DFT results

Q: What does DFT (r2SCAN) give for MoNa$_4$O$_5$ (space group I4)?
A: The ΔH$_f$ is -2.06 eV/atom.

Task: estimate the DFT (r2SCAN) result for BaTeO$_3$ (space group P$\bar{1}$).
Answer: ΔH$_f$ -2.09 eV/atom

Task: estimate the DFT (r2SCAN) result for AlN.
Answer: ΔH$_f$ -1.63 eV/atom
Experiment gives it a formation enthalpy of -76.1 kcal/mol (298 K, dissociation pressure).

Q: What does DFT (r2SCAN) give for Hf4ZrS3 (space group P-6m2)?
A: The ΔH$_f$ is -1.34 eV/atom.